| Compound | Symmetry | System | Theory | Remark | Result |
|---|---|---|---|---|---|
| hexagonal BN | - | vacancy–nitrogen complex (V_B–N_B), at the measured lattice, charge 0, spin 1/2, about Cs symmetry, nucleus: N with 3 B at 1.44 to 1.49 Å, 2.46 Å from the atom with the most spin | r2SCAN on HSE06 geometries | in a test radical the isotropic part was over 25% off the all-electron value | ¹⁴N Fermi contact hyperfine constant 10.2 MHz; ¹⁴N anisotropic hyperfine constant b (A∥ = a + 2b) 1.57 MHz |
| beta-Si3N4 | P63/m | Nb on Si's site, charge -1, spin 1, about Cs symmetry, nucleus: N with 2 Si at 1.66 to 1.67 Å and 1 Nb at 2.02 Å, 2.02 Å from the atom with the most spin, mean of 2 alike | DFT-HSE06 | - | ¹⁴N Fermi contact hyperfine constant -2.06 MHz; ¹⁴N anisotropic hyperfine constant b (A∥ = a + 2b) 1.23 MHz; ¹⁴N quadrupole coupling constant e²qQ/h 1.30 MHz; EFG asymmetry parameter η 0.46; net unpaired spin inside the atomic Voronoi polyhedron 0.089 electrons; N_s↑ − N_s↓ in the atom's PAW sphere -0.001 electrons |
| GaN | - | zinc–iron complex (Zn_Ga–Fe_Ga), charge -1, spin 5/2, about Cs symmetry, nucleus: N with 2 Ga at 1.91 Å, 1 Fe at 1.92 Å and 1 Zn at 2.03 Å, 1.92 Å from the atom with the most spin | DFT-HSE06 | - | ¹⁴N Fermi contact hyperfine constant 5.34 MHz; ¹⁴N anisotropic hyperfine constant b (A∥ = a + 2b) 0.89 MHz; net unpaired spin inside the atomic Voronoi polyhedron 0.204 electrons; N_s↑ − N_s↓ in the atom's PAW sphere 0.011 electrons; p-orbital spin population in the atom's PAW sphere 0.128 electrons |
| AlN | - | titanium–hafnium complex (Ti_Al–Hf_Al), charge -1, spin 3/2, about C1 symmetry, nucleus: N with 2 Al at 1.80 to 1.82 Å, 1 Hf at 2.02 Å and 1 Ti at 2.07 Å, 2.07 Å from the atom with the most spin | PBEsol on HSE06 geometries | the ground state is unsure | ¹⁴N Fermi contact hyperfine constant -1.35 MHz; ¹⁴N anisotropic hyperfine constant b (A∥ = a + 2b) -0.72 MHz; ¹⁴N quadrupole coupling constant e²qQ/h -0.72 MHz; net unpaired spin inside the atomic Voronoi polyhedron 0.109 electrons |
| rutile GeO2 | P42/mnm | N on O's site next to N on O's site, charge +1, spin 1/2, about C1 symmetry, nucleus: N with 1 N at 1.44 Å and 3 Ge at 1.92 to 2.08 Å, part of the defect, 1.44 Å from the atom with the most spin | DFT-HSE06 | this charge is never the stable one | ¹⁴N Fermi contact hyperfine constant -1.27 MHz; ¹⁴N anisotropic hyperfine constant b (A∥ = a + 2b) 6.60 MHz; ¹⁴N quadrupole coupling constant e²qQ/h 4.50 MHz; EFG asymmetry parameter η 0.60; net unpaired spin inside the atomic Voronoi polyhedron 0.105 electrons; N_s↑ − N_s↓ in the atom's PAW sphere 0.001 electrons |
| baddeleyite-type HfO2 | - | nitrogen–zirconium complex (N_i–Zr_Hf), charge 0, spin 1/2, about C1 symmetry, nucleus: N with 1 O at 1.38 Å, 2 Hf at 2.18 to 2.21 Å and 1 Zr at 2.73 Å, part of the defect and with the most spin | PBEsol on HSE06 geometries | this charge is never the stable one | ¹⁴N Fermi contact hyperfine constant 15.3 MHz; ¹⁴N anisotropic hyperfine constant b (A∥ = a + 2b) 32.6 MHz; ¹⁴N quadrupole coupling constant e²qQ/h -5.67 MHz; net unpaired spin inside the atomic Voronoi polyhedron 0.619 electrons |
| InGaZnO4 | P2/m | nitrogen–nitrogen complex (N_O–N_O), Ga and Zn ordered in rows, charge -1, spin 1/2, on the O site with 2 Ga and 2 Zn at a mean 2.03 Å and the O site with 2 Ga and 2 Zn at a mean 2.03 Å, about C1 symmetry, nucleus: N with 2 Ga at 1.86 to 1.87 Å and 2 Zn at 1.94 to 2.07 Å, part of the defect, 3.32 Å from the atom with the most spin | PBEsol on HSE06 geometries | - | ¹⁴N Fermi contact hyperfine constant 1.35 MHz; ¹⁴N anisotropic hyperfine constant b (A∥ = a + 2b) 2.05 MHz; ¹⁴N quadrupole coupling constant e²qQ/h -1.17 MHz; net unpaired spin inside the atomic Voronoi polyhedron 0.041 electrons |
| alpha-Al2O3 | - | nitrogen–gallium complex (N_O–Ga_Al), charge 0, spin 1/2, about C1 symmetry, nucleus: N with 1 Ga at 1.89 Å and 3 Al at 1.89 to 2.03 Å, part of the defect and with the most spin | DFT-HSE06 | - | ¹⁴N Fermi contact hyperfine constant 20.9 MHz; ¹⁴N anisotropic hyperfine constant b (A∥ = a + 2b) 38.4 MHz; ¹⁴N quadrupole coupling constant e²qQ/h 5.88 MHz; EFG asymmetry parameter η 0.25; net unpaired spin inside the atomic Voronoi polyhedron 0.814 electrons; N_s↑ − N_s↓ in the atom's PAW sphere 0.018 electrons |
| sinoite (Si2N2O) | - | substitutional nickel on the silicon site (Ni_Si), charge -1, spin 3/2, about C1 symmetry, nucleus: N with 2 Si at 1.68 Å and 1 Ni at 1.87 Å, 1.87 Å from the atom with the most spin | DD-PBE0 on HSE06 geometries | - | ¹⁴N Fermi contact hyperfine constant 11.1 MHz; ¹⁴N anisotropic hyperfine constant b (A∥ = a + 2b) 2.12 MHz; ¹⁴N quadrupole coupling constant e²qQ/h -1.67 MHz; net unpaired spin inside the atomic Voronoi polyhedron 0.181 electrons |